Calculated properties

Crystal  Case  Theory  Remark  ²⁹Si A-tensor principal component of least magnitude [MHz]  ²⁹Si A-tensor principal component of second-largest magnitude [MHz]  ²⁹Si HF tensor principal value Aii (largest in magnitude) [MHz]
α-quartz silica  substitutional phosphorus on the oxygen site, charge +1, spin 1, about C1 symmetry, nucleus: Si with 3 O at 1.58 to 1.60 Å and 1 P at 2.21 Å, 2.21 Å from the atom with the most spin  hybrid DFT (HSE06)  the ground state is unsure; the isotropic part lacks core polarization  -3.14  -3.48  -9.26